Task: estimate the HSE06 on r2SCAN geometries result for an In atom (bonded to 5 O and 1 H; to 5 O without the defect; 1.96 Å from the defect) at interstitial H (charge -1; as H on metal; nearest metals Zn at 1.6 Å, In at 2.0 Å, Ga at 2.9 Å, Ga at 3.1 Å and In at 3.3 Å) in low-density a-InGaZnO4 model with ρ = 5.24 g·cm⁻³ (remark: such values missed their lab check, which had only other elements; a learned potential made the glass; usually not the lowest form at this charge).
Answer: indium-115 quadrupolar coupling C_Q -89 MHz

Task: estimate the transition-state theory on optB88-vdW//r2SCAN+rVV10 result for the reaction O-[C3H9Si]* + Ir(acac)3 → O-Ir(acac)2* + [C3H9Si]acac (Ir(acac)3 = tris(acetylacetonato)iridium) at a full inhibitor layer of (dimethylamino)trimethylsilane (bound by SiMe3(NMe2) + H* → SiC3H9* + C2H7N; 2.8 per nm²) on amorphous SiO2 with 4.1 OH per nm² (1.45 nm² cell, gas at 10 Pa) (remark: not checked against measurements; crowded by its periodic images; from a constrained structure, not a true saddle; one patch of a glass that a learned potential made; the final products' energy is unknown; the slab has a lower form; with estimated vibrations).
Answer: base-10 logarithm of the per-site net rate in s⁻¹ at 150 °C, assuming no competing reactions -50.6, base-10 logarithm of the per-site net rate in s⁻¹ at 250 °C, assuming no competing reactions -41.8 and base-10 logarithm of the per-site net rate in s⁻¹ at 350 °C, assuming no competing reactions -35.8